DFT results

Within LAK + Landauer transport, H at the symmetric (20-21)[1-210] tilt GB in Ru (hcp) (interstitial, 4.18 solute atoms per nm²) (remark: the same calculation in r2SCAN missed its lab check on pure metals' clean boundaries; may not be converged) is found to have a ΔRA relative to the clean boundary of 0.019 fΩ m², a RA product of 0.486 fΩ m², a R̄ of 42.2 % and an areal Landauer conductance of 0.8699 ×10¹⁵ S/m².

Within r2SCAN + Landauer transport, Ti solute at a symmetric Σ11 (332)/[1-10] tilt boundary in BCC Mo (substituting for Mo, 1.07 solute atoms per nm²) (remark: this method missed its lab check on pure metals' clean boundaries; the solute hardly binds there; the solute's site lies off the boundary plane; may not be converged) is found to have a ΔRA relative to the clean boundary of -0.023 fΩ m², a RA product of 0.892 fΩ m², a R̄ of 51.8 % and an areal Landauer conductance of 0.5806 ×10¹⁵ S/m².

Within LDA + Landauer transport, Mn at the Σ11 STGB (boundary plane (113), tilt axis [1-10]) in fcc Cu (substituting for Cu, 1.18 solute atoms per nm²) (remark: the same calculation in r2SCAN missed its lab check on pure metals' clean boundaries; what a magnetic solute adds depends strongly on the functional; may not be converged) is found to have a ΔRA relative to the clean boundary of 0.0607 fΩ m², a RA product of 0.124 fΩ m², a R̄ of 12.4 % and an areal Landauer conductance of 0.9962 ×10¹⁵ S/m².

zinc replacing nickel at a Σ5 (310)[001] symmetrical tilt boundary in CsCl-structured NiAl (3.86 solute atoms per nm²) was studied in PBEsol + Landauer transport (remark: the same calculation in r2SCAN missed its lab check on pure metals' clean boundaries; the solute changed the boundary's structure; may not be converged), where its ΔRA relative to the clean boundary equals 0.168 fΩ m², its RA product equals 0.724 fΩ m², its R̄ equals 42.2 % and its areal Landauer conductance equals 0.5824 ×10¹⁵ S/m².